InGaZnO₄ (amorphous, quench rate = 270 K/ps), Zn atom (neighbours O at 1.92, 1.95 and 1.97 Å; H at 1.71 Å; nearest metal In at 2.90 Å; 1.71 Å from the defect) at interstitial H (charge -1; as H on metal; nearest metals Zn at 1.7 Å, In at 1.9 Å, Ga at 2.9 Å, In at 3.1 Å and Ga at 3.5 Å) by r²SCAN ΔSCF (remark: not checked against measurements; a learned potential made the glass; usually not the lowest form at this charge; includes a lasting rearrangement of the glass; without the cell's charged background, about 0.2 eV higher per unit of positive charge) => XPS chemical shift ΔE_b of the Zn 2p level relative to its mean in the defect-free film -0.34 eV